Relaxed structures from a DFT study of Ni substituting for Si at the coherent interface of C54 TiSi2(001) with O-terminated α-quartz SiO2(0001)

They can include metastable forms and reference structures, such as a clean host or a free molecule. Learned potentials proposed many of the starting structures, and made any amorphous part.

A periodic cell (NiO36Si52Ti19), relaxed in r2SCAN with the first 18 atoms held:
108
Lattice="7.1153 4.1324 0 -7.1577 4.1324 0 -1.769 0.4366 24.2586" pbc="T T T"
Si -3.811 5.605 0.044
Si -1.422 1.471 0.061
Si 0.935 5.606 0.055
Si -5.928 4.084 0.247
Si -1.172 4.086 0.249
Si 3.59 4.079 0.243
Si -2.284 0.858 21.632
Si -4.676 4.954 21.62
Si 0.068 4.98 21.626
O -5.15 3.595 22.317
O -0.385 3.609 22.315
O -2.787 7.751 22.315
O -2.396 1.996 22.814
O -4.781 6.104 22.794
O -0.05 6.122 22.802
Ti -5.499 3.092 24.097
Ti -0.74 3.095 24.093
Ti -3.137 7.232 24.092
Ti -0.168 0.686 2.195
Si -2.563 2.082 2.249
Si 2.199 2.08 2.245
Ti -2.569 4.818 2.197
Ti 2.19 4.815 2.191
Si -0.205 6.213 2.244
Si -4.94 3.392 2.274
Si -0.183 3.394 2.28
Si 4.571 3.385 2.279
Si -0.141 2.068 4.382
Si -2.594 3.425 4.378
Si 2.176 3.424 4.362
Ti -4.937 4.812 4.385
Ti -0.191 4.824 4.39
Ti 4.576 4.813 4.386
Si -2.526 6.197 4.401
Si 2.231 6.195 4.373
Si -0.245 7.56 4.362
Si 1.001 1.36 6.494
Ti 3.383 2.746 6.531
Ti -1.353 2.752 6.529
Si 5.802 4.139 6.52
Si -3.697 4.18 6.528
Si 1.03 4.159 6.488
Si 3.365 5.497 6.508
Ti 1.005 6.902 6.485
Si -1.408 5.468 6.558
Ti -3.672 2.747 8.632
Ti 1.04 2.764 8.588
Si -6.146 4.158 8.626
Si 1.104 5.518 8.553
Si -1.307 1.369 8.672
Si -1.325 4.104 8.743
Si 3.422 4.151 8.661
Si -3.81 5.526 8.715
Ti -1.37 6.873 8.683
Si -0.156 5.628 10.547
Si -4.999 3.394 10.596
Si 4.568 3.51 10.738
Si -2.383 2.012 10.783
Ni -0.23 3.373 10.786
Ti -2.701 4.757 10.849
Si 1.87 2.133 10.883
Ti -7.287 4.653 10.916
Ti 2.251 4.847 10.864
Si 3.26 2.967 12.543
Si -1.355 3.187 12.588
Ti -5.053 4.37 12.775
O -7.059 4.54 12.958
O 2.51 4.463 12.994
O -2.467 4.396 13.137
O -4.987 2.807 13.844
O -0.772 2.628 14.018
O -3.053 6.803 13.953
Si 2.485 5.47 14.321
Si -0.062 1.21 14.361
Si -2.393 5.42 14.452
O -5.652 5.477 14.856
O 3.953 5.465 14.975
O -0.891 5.573 14.953
O 1.503 4.822 15.443
O -0.824 0.488 15.575
O -3.283 4.771 15.626
Si 0.064 5.001 16.14
Si 4.822 4.914 16.205
Si -4.781 4.994 16.181
O -0.467 3.599 16.728
O 4.252 3.543 16.806
O -5.319 3.616 16.773
O -2.252 1.861 17.397
O 0.041 6.011 17.396
O -4.84 6.087 17.357
Si -1.351 3.063 17.981
Si 3.306 3.052 18.022
Si 0.93 7.195 18.025
O -7.149 4.191 18.642
O -2.324 4.191 18.591
O 2.394 4.231 18.617
O -5.188 2.566 19.187
O -0.38 2.562 19.166
O -2.909 6.625 19.197
Si -7.048 5.305 19.821
Si -2.302 5.263 19.81
Si 2.461 5.316 19.823
O -3.145 1.347 20.348
O -5.533 5.447 20.335
O -0.799 5.472 20.343
O -3.167 4.786 21.078
O -7.927 4.879 21.096
O 1.581 4.857 21.085

A periodic cell (NiO36Si52Ti19, net moment 0.7 μB), relaxed in r2SCAN with the first 18 atoms held:
108
Lattice="7.1153 4.1324 0 -7.1577 4.1324 0 -1.769 0.4366 24.2586" pbc="T T T"
Si -3.811 5.605 0.044
Si -1.422 1.471 0.061
Si 0.935 5.606 0.055
Si -5.928 4.084 0.247
Si -1.172 4.086 0.249
Si 3.59 4.079 0.243
Si -2.284 0.858 21.632
Si -4.676 4.954 21.62
Si 0.068 4.98 21.626
O -5.15 3.595 22.317
O -0.385 3.609 22.315
O -2.787 7.751 22.315
O -2.396 1.996 22.814
O -4.781 6.104 22.794
O -0.05 6.122 22.802
Ti -5.499 3.092 24.097
Ti -0.74 3.095 24.093
Ti -3.137 7.232 24.092
Ti -0.177 0.67 2.197
Si 2.189 2.061 2.245
Ti -2.579 4.801 2.198
Ti 2.181 4.799 2.192
Si -2.569 2.067 2.255
Si -4.95 3.376 2.277
Si -0.194 3.374 2.28
Si 4.563 3.372 2.278
Si -0.211 6.198 2.255
Si -0.139 2.049 4.394
Si -2.597 3.405 4.374
Si 2.163 3.404 4.364
Ti -4.953 4.799 4.391
Ti -0.192 4.797 4.396
Ti 4.571 4.791 4.393
Si -2.541 6.175 4.394
Si 2.213 6.175 4.378
Si -0.252 7.544 4.376
Si 0.963 1.314 6.529
Ti -1.383 2.709 6.529
Ti 3.374 2.722 6.525
Si -3.73 4.146 6.508
Si 1.024 4.1 6.512
Si -1.409 5.47 6.525
Si 3.34 5.451 6.491
Ti 0.989 6.863 6.507
Si 5.799 4.143 6.553
Ti -3.719 2.713 8.567
Si 0.998 5.459 8.612
Ti 1 2.713 8.655
Si -6.113 4.085 8.68
Si -1.399 4.107 8.656
Si 3.371 4.132 8.656
Si -3.776 5.47 8.676
Ti -1.402 6.855 8.675
Si -1.42 1.371 8.783
Si -4.788 3.265 10.683
Si -0.37 3.354 10.701
Si 4.568 3.749 10.715
Si -0.085 6.05 10.674
Si 2.136 1.947 10.794
Ti -2.575 4.853 10.827
Ni -2.543 1.979 10.88
Ti 2.112 4.728 10.867
Ti -7.212 4.697 10.953
Si 3.289 2.988 12.528
Si -1.765 2.901 12.653
Ti -4.941 4.453 12.788
O 2.43 4.412 13.002
O -6.956 4.606 12.961
O -2.533 4.393 13.13
O -4.983 2.82 13.813
O -2.968 6.841 13.908
O -0.768 2.666 13.954
Si 2.47 5.48 14.29
Si -0.029 1.272 14.355
Si -2.373 5.438 14.434
O 3.954 5.466 14.925
O -5.643 5.563 14.899
O -0.872 5.565 14.933
O -0.818 0.528 15.541
O 1.522 4.85 15.453
O -3.278 4.817 15.613
Si 0.077 5.014 16.134
Si 4.824 4.937 16.17
Si -4.769 5.032 16.195
O -0.45 3.612 16.725
O -5.307 3.644 16.768
O 4.263 3.57 16.792
O -2.26 1.893 17.357
O 0.044 6.034 17.381
O -4.81 6.101 17.391
Si -1.352 3.078 17.968
Si 3.334 3.082 18.024
Si 0.938 7.214 18.014
O -7.145 4.208 18.63
O -2.32 4.213 18.575
O 2.411 4.255 18.613
O -5.189 2.582 19.184
O -0.395 2.567 19.161
O -2.878 6.655 19.198
Si -7.052 5.313 19.817
Si -2.298 5.277 19.802
Si 2.462 5.334 19.823
O -5.539 5.456 20.341
O -0.797 5.472 20.343
O -3.146 1.362 20.354
O -3.172 4.793 21.063
O -7.93 4.877 21.089
O 1.581 4.864 21.081

A periodic cell (NiO36Si52Ti19, net moment 0.5 μB), relaxed in r2SCAN with the first 18 atoms held:
108
Lattice="7.1153 4.1324 0 -7.1577 4.1324 0 -1.769 0.4366 24.2586" pbc="T T T"
Si -3.811 5.605 0.044
Si -1.422 1.471 0.061
Si 0.935 5.606 0.055
Si -5.928 4.084 0.247
Si -1.172 4.086 0.249
Si 3.59 4.079 0.243
Si -2.284 0.858 21.632
Si -4.676 4.954 21.62
Si 0.068 4.98 21.626
O -5.15 3.595 22.317
O -0.385 3.609 22.315
O -2.787 7.751 22.315
O -2.396 1.996 22.814
O -4.781 6.104 22.794
O -0.05 6.122 22.802
Ti -5.499 3.092 24.097
Ti -0.74 3.095 24.093
Ti -3.137 7.232 24.092
Ti -0.166 0.69 2.198
Si 2.199 2.08 2.245
Ti -2.565 4.821 2.199
Ti 2.192 4.819 2.191
Si -0.202 6.216 2.244
Si -2.559 2.089 2.252
Si -4.937 3.397 2.274
Si -0.181 3.397 2.28
Si 4.575 3.39 2.277
Si -0.135 2.073 4.387
Si -2.587 3.433 4.387
Si 2.182 3.428 4.361
Ti -4.928 4.816 4.389
Ti -0.181 4.825 4.393
Ti 4.585 4.817 4.386
Si -2.518 6.199 4.396
Si 2.235 6.2 4.371
Si -0.233 7.564 4.364
Si 1.008 1.369 6.496
Ti -1.345 2.757 6.542
Ti 3.394 2.759 6.519
Si -3.694 4.193 6.543
Si 1.052 4.16 6.494
Si 5.808 4.151 6.52
Si -1.407 5.481 6.545
Si 3.368 5.518 6.495
Ti 1.007 6.893 6.485
Ti -3.655 2.754 8.634
Ti 1.042 2.763 8.613
Si -6.159 4.162 8.591
Si 3.393 4.181 8.62
Si 1.039 5.515 8.593
Si -1.33 1.364 8.702
Si -1.275 4.128 8.74
Si -3.819 5.579 8.749
Ti -1.374 6.883 8.663
Si -4.916 3.668 10.547
Si 4.413 3.466 10.679
Si -0.04 6.083 10.655
Si -2.529 1.915 10.832
Si 0.113 3.415 10.842
Ti -2.575 4.836 10.814
Ti 2.239 4.957 10.828
Ni 2.149 2.055 10.894
Ti -7.308 4.653 10.91
Si -1.445 3.067 12.483
Si 3.111 2.909 12.615
Ti -5.159 4.314 12.856
O -2.407 4.434 13.034
O 2.452 4.433 13.01
O -7.112 4.564 12.971
O -5.039 2.748 13.854
O -2.999 6.815 13.892
O -0.818 2.653 13.967
Si 2.456 5.419 14.343
Si -0.107 1.258 14.362
Si -2.373 5.41 14.382
O -5.682 5.485 14.84
O 3.927 5.449 14.982
O -0.897 5.572 14.956
O -3.312 4.752 15.521
O 1.485 4.773 15.469
O -0.835 0.536 15.593
Si -4.782 4.987 16.147
Si 0.039 4.985 16.148
Si 4.803 4.917 16.218
O -5.322 3.609 16.746
O -0.506 3.584 16.724
O 4.26 3.532 16.804
O -4.817 6.069 17.332
O -2.294 1.86 17.414
O 0.038 6.003 17.395
Si 3.309 3.041 18.017
Si -1.375 3.053 17.99
Si 0.936 7.191 18.01
O -7.138 4.189 18.631
O -2.336 4.192 18.595
O 2.391 4.216 18.611
O -5.176 2.557 19.163
O -0.388 2.552 19.16
O -2.91 6.623 19.198
Si -7.047 5.298 19.817
Si -2.303 5.264 19.815
Si 2.463 5.308 19.814
O -3.145 1.341 20.343
O -5.532 5.445 20.331
O -0.799 5.471 20.341
O -3.167 4.785 21.081
O -7.929 4.872 21.088
O 1.578 4.859 21.075

A periodic cell (NiO36Si52Ti19), relaxed in r2SCAN with the first 18 atoms held:
108
Lattice="7.1153 4.1324 0 -7.1577 4.1324 0 -1.769 0.4366 24.2586" pbc="T T T"
Si -3.811 5.605 0.044
Si -1.422 1.471 0.061
Si 0.935 5.606 0.055
Si -5.928 4.084 0.247
Si -1.172 4.086 0.249
Si 3.59 4.079 0.243
Si -2.284 0.858 21.632
Si -4.676 4.954 21.62
Si 0.068 4.98 21.626
O -5.15 3.595 22.317
O -0.385 3.609 22.315
O -2.787 7.751 22.315
O -2.396 1.996 22.814
O -4.781 6.104 22.794
O -0.05 6.122 22.802
Ti -5.499 3.092 24.097
Ti -0.74 3.095 24.093
Ti -3.137 7.232 24.092
Ti -0.169 0.682 2.198
Si 2.199 2.075 2.249
Ti -2.572 4.816 2.202
Ti 2.19 4.813 2.198
Si -2.562 2.08 2.252
Si -4.944 3.388 2.279
Si -0.186 3.392 2.283
Si 4.571 3.387 2.281
Si -0.204 6.208 2.256
Si -0.128 2.067 4.388
Si -2.593 3.42 4.373
Si 2.175 3.417 4.378
Ti -4.94 4.813 4.394
Ti -0.181 4.811 4.404
Ti 4.577 4.812 4.392
Si -2.534 6.198 4.4
Si 2.229 6.193 4.388
Si -0.234 7.554 4.371
Si 0.984 1.354 6.523
Ti -1.361 2.738 6.519
Si 1.05 4.132 6.52
Si -3.708 4.165 6.515
Si 5.816 4.15 6.519
Si -1.405 5.483 6.532
Si 3.355 5.478 6.511
Ti 0.996 6.891 6.516
Ti 3.398 2.742 6.55
Ti -3.694 2.745 8.61
Si 0.997 5.5 8.626
Si -1.323 1.359 8.674
Ti 1.054 2.746 8.68
Si -1.345 4.122 8.666
Si -6.139 4.155 8.658
Si 3.434 4.155 8.682
Si -3.741 5.483 8.711
Ti -1.371 6.876 8.667
Si -4.953 3.376 10.633
Si -2.503 1.97 10.725
Si -0.183 3.5 10.725
Si -0.094 6.093 10.712
Si 4.655 3.545 10.776
Si 2.181 1.977 10.865
Ti -2.598 4.682 10.922
Ti 2.197 4.849 10.858
Ti -0.096 0.686 11.008
Ni -1.45 2.967 12.39
Si 3.334 3.065 12.58
Ti -4.961 4.31 12.847
O -2.782 4.483 13.046
O 2.492 4.482 12.977
O -6.934 4.62 12.979
O -5.051 2.763 13.857
O -0.587 2.775 14.031
O -3.079 6.822 13.993
Si 0.014 1.361 14.368
Si -2.429 5.374 14.39
Si 2.477 5.445 14.35
O -0.904 5.529 14.839
O -5.549 5.468 14.858
O 3.96 5.458 14.953
O -0.771 0.557 15.543
O 1.498 4.795 15.452
O -3.221 4.748 15.651
Si 0.02 4.994 16.072
Si 4.872 4.935 16.175
Si -4.719 4.985 16.198
O -0.476 3.622 16.745
O -5.276 3.613 16.786
O 4.306 3.565 16.795
O 0.001 6.054 17.297
O -2.256 1.876 17.379
O -4.782 6.086 17.365
Si -1.359 3.071 17.98
Si 3.356 3.069 18.006
Si 0.912 7.186 17.988
O -7.15 4.193 18.622
O -2.339 4.186 18.608
O 2.422 4.226 18.611
O -0.389 2.559 19.166
O -2.873 6.644 19.198
O 1.873 6.665 19.175
Si -7.052 5.298 19.806
Si -2.3 5.271 19.81
Si 2.454 5.307 19.816
O -5.54 5.438 20.338
O -0.796 5.469 20.346
O -3.159 1.361 20.363
O -3.165 4.804 21.086
O 1.58 4.844 21.088
O -7.933 4.871 21.086

A periodic cell (NiO36Si52Ti19), relaxed in r2SCAN with the first 18 atoms held:
108
Lattice="7.1153 4.1324 0 -7.1577 4.1324 0 -1.769 0.4366 24.2586" pbc="T T T"
Si -3.811 5.605 0.044
Si -1.422 1.471 0.061
Si 0.935 5.606 0.055
Si -5.928 4.084 0.247
Si -1.172 4.086 0.249
Si 3.59 4.079 0.243
Si -2.284 0.858 21.632
Si -4.676 4.954 21.62
Si 0.068 4.98 21.626
O -5.15 3.595 22.317
O -0.385 3.609 22.315
O -2.787 7.751 22.315
O -2.396 1.996 22.814
O -4.781 6.104 22.794
O -0.05 6.122 22.802
Ti -5.499 3.092 24.097
Ti -0.74 3.095 24.093
Ti -3.137 7.232 24.092
Ti -0.183 0.661 2.198
Si 2.184 2.049 2.245
Ti -2.583 4.789 2.2
Ti 2.175 4.791 2.193
Si -2.572 2.058 2.256
Si -4.956 3.366 2.279
Si -0.199 3.362 2.277
Si 4.559 3.364 2.279
Si -0.216 6.189 2.251
Si -0.15 2.044 4.398
Si -2.607 3.392 4.387
Si 2.146 3.392 4.369
Ti -4.96 4.788 4.396
Ti -0.191 4.78 4.388
Ti 4.554 4.788 4.395
Si -2.549 6.158 4.386
Si 2.217 6.165 4.39
Si -0.249 7.529 4.364
Si 0.96 1.329 6.532
Ti 3.377 2.712 6.514
Si -3.75 4.117 6.529
Si 1.028 4.09 6.522
Si 5.777 4.114 6.505
Si -1.42 5.42 6.494
Si 3.314 5.417 6.54
Ti 0.969 6.844 6.507
Ti -1.399 2.679 6.558
Ti -3.699 2.705 8.648
Si -6.127 4.112 8.646
Si 0.968 5.47 8.63
Ti -1.387 6.816 8.558
Ti 0.983 2.709 8.708
Si -1.371 4.109 8.669
Si 3.419 4.067 8.685
Si -3.796 5.492 8.67
Si -1.381 1.25 8.789
Si -4.989 3.32 10.659
Ni 4.808 3.667 10.681
Si -0.226 6.174 10.696
Si 2.263 2.033 10.824
Si -0.176 3.646 10.797
Ti -2.637 4.755 10.771
Ti 2.153 4.778 10.794
Si -2.599 1.854 10.876
Ti -7.169 4.788 10.993
Si 3.557 3.278 12.408
Si -1.525 3.052 12.52
Ti -4.939 4.41 12.784
O 2.519 4.511 12.98
O -6.922 4.68 12.982
O -2.549 4.396 13.076
O -4.99 2.848 13.843
O -3.029 6.803 13.835
O -0.817 2.689 13.977
Si 2.484 5.504 14.308
Si -0.021 1.333 14.378
Si -2.389 5.426 14.382
O -5.637 5.634 14.915
O -0.891 5.576 14.891
O 3.955 5.482 14.958
O 1.501 4.855 15.423
O -0.804 0.553 15.548
O -3.283 4.835 15.582
Si 0.056 5.036 16.105
Si 4.841 4.952 16.189
Si -4.762 5.061 16.19
O -0.463 3.638 16.715
O 4.284 3.577 16.795
O -5.302 3.668 16.753
O 0.036 6.068 17.343
O -2.248 1.903 17.378
O -4.784 6.106 17.404
Si -1.345 3.1 17.972
Si 3.352 3.096 18.031
Si 0.938 7.233 17.995
O -7.141 4.228 18.615
O -2.318 4.233 18.574
O 2.422 4.269 18.605
O -5.198 2.586 19.166
O -0.38 2.589 19.159
O -2.866 6.677 19.212
Si -7.049 5.326 19.811
Si -2.296 5.291 19.808
Si 2.461 5.345 19.819
O -5.538 5.458 20.34
O -0.794 5.477 20.344
O -3.15 1.374 20.358
O -3.172 4.797 21.062
O -7.934 4.882 21.075
O 1.578 4.868 21.073

A periodic cell (NiO36Si52Ti19), relaxed in r2SCAN with the first 18 atoms held:
108
Lattice="7.1153 4.1324 0 -7.1577 4.1324 0 -1.769 0.4366 24.2586" pbc="T T T"
Si -3.811 5.605 0.044
Si -1.422 1.471 0.061
Si 0.935 5.606 0.055
Si -5.928 4.084 0.247
Si -1.172 4.086 0.249
Si 3.59 4.079 0.243
Si -2.284 0.858 21.632
Si -4.676 4.954 21.62
Si 0.068 4.98 21.626
O -5.15 3.595 22.317
O -0.385 3.609 22.315
O -2.787 7.751 22.315
O -2.396 1.996 22.814
O -4.781 6.104 22.794
O -0.05 6.122 22.802
Ti -5.499 3.092 24.097
Ti -0.74 3.095 24.093
Ti -3.137 7.232 24.092
Ti -0.175 0.676 2.204
Ti -2.574 4.805 2.203
Ti 2.183 4.806 2.195
Si -2.567 2.072 2.257
Si 2.191 2.063 2.25
Si -4.949 3.384 2.282
Si -0.193 3.379 2.282
Si 4.565 3.378 2.281
Si -0.209 6.205 2.254
Si -0.144 2.059 4.403
Si -2.596 3.409 4.387
Si 2.16 3.409 4.368
Ti -4.949 4.803 4.402
Ti -0.19 4.803 4.396
Ti 4.566 4.802 4.396
Si -2.538 6.18 4.394
Si 2.219 6.187 4.385
Si -0.244 7.548 4.377
Si 0.974 1.337 6.529
Ti 3.381 2.735 6.521
Si -3.721 4.138 6.528
Si 1.044 4.127 6.513
Si 5.785 4.145 6.525
Si -1.404 5.468 6.521
Si 3.334 5.468 6.519
Ti 0.991 6.864 6.516
Ti -1.378 2.73 6.558
Si 1.001 5.472 8.634
Ti -1.376 6.865 8.624
Si -1.363 1.33 8.736
Ti -3.689 2.72 8.652
Ti 0.981 2.735 8.667
Si -6.109 4.108 8.661
Si -1.368 4.143 8.707
Si 3.384 4.13 8.65
Si -3.786 5.505 8.674
Si 2.184 1.993 10.741
Si -4.928 3.37 10.691
Si 4.573 3.491 10.689
Si -0.087 6.121 10.707
Si -0.184 3.594 10.797
Si -2.582 1.889 10.891
Ti -7.217 4.726 10.947
Ti -2.629 4.899 10.885
Ti 2.193 4.748 10.953
Ni 3.293 2.923 12.38
Si -1.524 3.046 12.578
Ti -4.961 4.466 12.85
O 2.319 4.616 12.889
O -6.951 4.67 12.952
O -2.485 4.381 13.091
O -4.964 2.9 13.842
O -0.768 2.667 13.989
O -3.023 6.794 13.996
Si 2.461 5.505 14.252
Si -0.025 1.282 14.384
Si -2.379 5.434 14.436
O -5.623 5.537 14.887
O -0.86 5.511 14.92
O 3.957 5.461 14.861
O 1.545 4.887 15.447
O -0.82 0.52 15.543
O -3.252 4.716 15.608
Si 4.801 4.939 16.127
Si 0.091 5.001 16.125
Si -4.731 4.998 16.183
O -0.402 3.59 16.732
O -5.322 3.633 16.763
O 4.255 3.59 16.794
O -2.276 1.912 17.305
O 0.036 6.019 17.378
O -4.779 6.073 17.373
Si -1.349 3.066 17.944
Si 3.338 3.072 18.015
Si 0.931 7.197 18.007
O -7.149 4.181 18.644
O -2.309 4.205 18.566
O 2.399 4.221 18.628
O -0.417 2.539 19.154
O -5.189 2.562 19.174
O -2.87 6.648 19.191
Si -7.057 5.298 19.815
Si -2.295 5.268 19.791
Si 2.459 5.317 19.819
O -5.546 5.454 20.346
O -0.798 5.465 20.346
O -3.148 1.352 20.354
O -3.174 4.792 21.057
O -7.928 4.874 21.101
O 1.583 4.866 21.092

A periodic cell (NiO36Si52Ti19), relaxed in r2SCAN with the first 18 atoms held:
108
Lattice="7.1153 4.1324 0 -7.1577 4.1324 0 -1.769 0.4366 24.2586" pbc="T T T"
Si -3.811 5.605 0.044
Si -1.422 1.471 0.061
Si 0.935 5.606 0.055
Si -5.928 4.084 0.247
Si -1.172 4.086 0.249
Si 3.59 4.079 0.243
Si -2.284 0.858 21.632
Si -4.676 4.954 21.62
Si 0.068 4.98 21.626
O -5.15 3.595 22.317
O -0.385 3.609 22.315
O -2.787 7.751 22.315
O -2.396 1.996 22.814
O -4.781 6.104 22.794
O -0.05 6.122 22.802
Ti -5.499 3.092 24.097
Ti -0.74 3.095 24.093
Ti -3.137 7.232 24.092
Ti -0.172 0.679 2.2
Si 2.195 2.073 2.249
Ti -2.574 4.811 2.199
Ti 2.187 4.81 2.198
Si -2.566 2.078 2.251
Si -4.947 3.385 2.28
Si -0.188 3.385 2.281
Si 4.567 3.383 2.279
Si -0.207 6.205 2.252
Si -0.139 2.06 4.391
Si -2.593 3.416 4.376
Si 2.163 3.42 4.38
Ti -4.943 4.811 4.394
Ti -0.181 4.806 4.399
Ti 4.568 4.81 4.389
Si -2.534 6.188 4.393
Si 2.228 6.19 4.391
Si -0.238 7.551 4.37
Si 1.002 1.372 6.525
Ti -1.367 2.734 6.538
Ti 3.4 2.747 6.529
Si -3.731 4.145 6.525
Si 1.05 4.146 6.543
Si 5.804 4.152 6.5
Si -1.408 5.458 6.513
Si 3.332 5.47 6.529
Ti 0.987 6.873 6.517
Ti -3.692 2.732 8.642
Si -6.154 4.154 8.628
Ti -1.379 6.869 8.605
Si -1.354 1.338 8.689
Ti 1.01 2.763 8.688
Si -1.391 4.125 8.668
Si 3.476 4.121 8.7
Si -3.775 5.502 8.658
Si 1.019 5.545 8.701
Si -5.175 3.248 10.599
Si -0.155 3.929 10.732
Ni -0.176 6.255 10.684
Si -2.524 1.888 10.8
Si 2.146 1.942 10.793
Ti -2.709 4.71 10.8
Si -2.414 7.453 10.8
Ti -0.109 0.688 10.924
Ti 2.265 4.743 10.855
Si -1.455 3.095 12.461
Si 3.241 2.944 12.556
Ti -5.036 4.351 12.739
O -6.999 4.643 12.94
O 2.482 4.425 13
O -2.542 4.348 13.076
O -5.014 2.794 13.826
O -0.762 2.694 13.917
O -3.027 6.776 13.926
Si -0.038 1.305 14.344
Si 2.467 5.461 14.309
Si -2.401 5.365 14.399
O -0.899 5.522 14.904
O 3.943 5.467 14.945
O -5.646 5.55 14.88
O 1.5 4.818 15.444
O -0.822 0.559 15.532
O -3.292 4.745 15.59
Si 0.049 4.993 16.116
Si 4.823 4.934 16.177
Si -4.775 5.005 16.173
O -0.47 3.592 16.717
O -5.335 3.628 16.753
O 4.276 3.556 16.787
O -2.268 1.874 17.378
O 0.018 6.022 17.358
O -4.794 6.077 17.367
Si -1.357 3.063 17.972
Si 3.339 3.062 18.012
Si 0.919 7.194 18.001
O -7.153 4.188 18.633
O -2.322 4.197 18.585
O 2.413 4.229 18.609
O -5.2 2.554 19.161
O -0.386 2.555 19.155
O -2.877 6.641 19.192
Si -7.051 5.3 19.813
Si -2.297 5.269 19.804
Si 2.461 5.315 19.813
O -5.537 5.444 20.335
O -0.796 5.469 20.343
O -3.15 1.355 20.352
O -3.169 4.793 21.07
O -7.93 4.877 21.09
O 1.579 4.857 21.077

A slab (NiO36Si52Ti19, net moment 1.6 μB), relaxed in r2SCAN with the first 18 atoms held:
108
Lattice="7.1153 4.1324 0 -7.1577 4.1324 0 0 0 37.04" pbc="T T F"
Si -4.676 4.954 15.169
Si 0.068 4.98 15.175
Si 4.831 4.99 15.181
O -5.15 3.595 15.866
O -0.385 3.609 15.864
O 4.371 3.619 15.863
O 2.377 1.972 16.343
O -2.396 1.996 16.363
O -0.05 6.122 16.351
Ti -0.74 3.095 17.642
Ti 4.021 3.1 17.641
Ti 1.616 7.224 17.646
Si -3.191 1.908 17.869
Si 1.578 1.91 17.852
Si -0.834 6.043 17.862
Si -0.539 0.388 18.054
Si -2.941 4.523 18.057
Si 1.821 4.516 18.051
O -0.46 1.627 6.485
O -2.864 5.768 6.49
O 1.909 5.769 6.485
O -0.682 2.888 7.468
O 4.079 2.896 7.475
O 1.686 7.028 7.471
Si -0.055 1.504 8.044
Si -2.457 5.641 8.049
Si 2.308 5.641 8.046
O 1.452 1.465 8.556
O -0.948 5.594 8.555
O 3.814 5.597 8.562
O -0.906 0.632 9.105
O -3.309 4.774 9.111
O 1.452 4.772 9.103
Si -4.786 4.984 9.724
Si -0.024 4.98 9.719
Si 4.735 4.978 9.725
O -5.323 3.572 10.291
O -0.554 3.565 10.284
O 4.198 3.567 10.293
O -2.348 1.848 10.997
O 2.394 1.857 10.995
O 0.001 5.982 10.992
Si -1.418 3.038 11.55
Si 3.328 3.041 11.557
Si 0.926 7.173 11.554
O 0.027 0.053 12.186
O -2.357 4.189 12.173
O 2.397 4.194 12.188
O -0.422 2.545 12.725
O 4.317 2.538 12.733
O 1.922 6.679 12.728
Si 0.103 1.162 13.361
Si -2.298 5.289 13.355
Si 2.457 5.301 13.364
O 1.61 1.32 13.903
O -0.797 5.472 13.904
O 3.959 5.484 13.914
O -0.771 0.734 14.65
O -3.164 4.827 14.639
O 1.584 4.858 14.649
Ti -4.345 5.246 20.004
Ti 0.415 5.241 20.003
Ti 5.173 5.245 20.005
Si -4.335 2.514 20.059
Si 0.423 2.503 20.054
Si -1.963 3.818 20.09
Si 2.797 3.819 20.087
Si -1.978 6.641 20.061
Si 0.397 7.952 20.084
Ti 0.437 1.108 22.202
Si -1.906 2.488 22.2
Si 2.847 2.492 22.202
Si 0.392 3.846 22.181
Si -4.375 3.855 22.177
Si 5.137 3.855 22.169
Ti -1.959 5.238 22.209
Ti 2.79 5.248 22.2
Si 0.446 6.622 22.192
Ti -3.142 3.18 24.313
Ti 1.609 3.166 24.333
Si -0.729 4.56 24.339
Si 4.011 4.584 24.317
Si -3.195 5.884 24.333
Si 1.569 5.939 24.333
Ti -0.798 7.309 24.298
Si -0.775 1.774 24.352
Si -5.516 4.566 24.351
Si -3.127 1.823 26.445
Ti 3.976 3.162 26.436
Si 6.288 4.538 26.416
Si 1.646 4.578 26.437
Si -0.801 5.949 26.433
Si 1.711 1.772 26.464
Ti -5.528 3.199 26.512
Ti -0.69 3.153 26.522
Si -3.077 4.518 26.5
Ni 0.434 1.024 28.152
Si 2.75 3.959 28.534
Ti 0.448 5.444 28.544
Si -1.911 6.588 28.52
Si -1.764 4.024 28.649
Ti 5.05 5.193 28.619
Si 2.806 6.494 28.558
Ti -4.222 5.204 28.677
Si 0.691 2.991 29.042
Si -0.247 7.744 29.759
Si -3.043 3.106 30.37
Ti -0.753 1.829 30.649
